Task: estimate the r²SCAN result for monoclinic La2CrN3 (space group C2/c).
Answer: 5d-projected local density of states at the Fermi level per eV per lanthanum atom 0.20, 4f-projected local density of states at the Fermi level per eV per lanthanum atom 0.059, 3d-projected local density of states at the Fermi level per eV per chromium atom 0.65 and 2p-projected local density of states at the Fermi level per eV per nitrogen atom 0.13

Q: What does r²SCAN give for orthorhombic TaNbB4 (space group Immm)?
A: The 5d-projected local density of states at the Fermi level per eV per tantalum atom is 0.53, the 4d-projected local density of states at the Fermi level per eV per niobium atom is 0.84 and the 2p-projected local density of states at the Fermi level per eV per boron atom is 0.12.

Q: What does r²SCAN give for orthorhombic Y2Rh4In3 (space group Cmce)?
A: The 4d-projected local density of states at the Fermi level per eV per yttrium atom is 0.35, the 4d-projected local density of states at the Fermi level per eV per rhodium atom is 0.45, the 5s-projected local density of states at the Fermi level per eV per indium atom is 0.062 and the 5p-projected local density of states at the Fermi level per eV per indium atom is 0.36.

Task: estimate the r²SCAN result for rhombohedral Ra2EuB6O12 (space group R-3).
Answer: 6d-projected local density of states at the Fermi level per eV per radium atom 0.002, 5d-projected local density of states at the Fermi level per eV per europium atom 0.001, 4f-projected local density of states at the Fermi level per eV per europium atom 0.94, 2p-projected local density of states at the Fermi level per eV per boron atom 0.001 and 2p-projected local density of states at the Fermi level per eV per oxygen atom 0.001

Task: estimate the r²SCAN result for monoclinic Ca4AuBi (space group P2_1/m).
Answer: 3d-projected local density of states at the Fermi level per eV per calcium atom 0.28, 5d-projected local density of states at the Fermi level per eV per gold atom 0.027, 6s-projected local density of states at the Fermi level per eV per bismuth atom 0.013 and 6p-projected local density of states at the Fermi level per eV per bismuth atom 0.088

Q: What does r²SCAN give for tetragonal Yb2SnGe2 (space group P4/mbm)?
A: The 5d-projected local density of states at the Fermi level per eV per ytterbium atom is 0.25, the 4f-projected local density of states at the Fermi level per eV per ytterbium atom is 1.06, the 5s-projected local density of states at the Fermi level per eV per tin atom is 0.15, the 5p-projected local density of states at the Fermi level per eV per tin atom is 0.18, the 4s-projected local density of states at the Fermi level per eV per germanium atom is 0.049 and the 4p-projected local density of states at the Fermi level per eV per germanium atom is 0.29.

Q: What does r2SCAN+U give for triclinic Ca8Fe5W3O24 (space group P-1)?
A: The 3d-projected local density of states at the Fermi level per eV per calcium atom is 0.004, the 3d-projected local density of states at the Fermi level per eV per iron atom is 0.74, the 5d-projected local density of states at the Fermi level per eV per tungsten atom is 0.045 and the 2p-projected local density of states at the Fermi level per eV per oxygen atom is 0.020.

Task: estimate the r²SCAN result for orthorhombic CuGa4 (space group Cmmm).
Answer: 3d-projected local density of states at the Fermi level per eV per copper atom 0.085, 4s-projected local density of states at the Fermi level per eV per gallium atom 0.054 and 4p-projected local density of states at the Fermi level per eV per gallium atom 0.32

Task: estimate the r2SCAN+rVV10 result for tetragonal BaAgSb2 (space group P4/nmm).
Answer: 5d-projected local density of states at the Fermi level per eV per barium atom 0.51, 4d-projected local density of states at the Fermi level per eV per silver atom 0.26, 5s-projected local density of states at the Fermi level per eV per antimony atom 0.019 and 5p-projected local density of states at the Fermi level per eV per antimony atom 1.06

Q: What does r²SCAN give for tetragonal Y2MgRu5B2 (space group P4/mbm)?
A: The 4d-projected local density of states at the Fermi level per eV per yttrium atom is 0.36, the 4d-projected local density of states at the Fermi level per eV per ruthenium atom is 1.35 and the 2p-projected local density of states at the Fermi level per eV per boron atom is 0.27.

Task: estimate the r²SCAN result for tetragonal La2RhPt4Sn3 (space group P-4m2).
Answer: 5d-projected local density of states at the Fermi level per eV per lanthanum atom 0.45, 4f-projected local density of states at the Fermi level per eV per lanthanum atom 0.094, 4d-projected local density of states at the Fermi level per eV per rhodium atom 0.70, 5d-projected local density of states at the Fermi level per eV per platinum atom 0.42, 5s-projected local density of states at the Fermi level per eV per tin atom 0.058 and 5p-projected local density of states at the Fermi level per eV per tin atom 0.41

Task: estimate the r²SCAN result for Fe2P-type dimanganese phosphide.
Answer: 3d-projected local density of states at the Fermi level per eV per manganese atom 0.59 and 3p-projected local density of states at the Fermi level per eV per phosphorus atom 0.12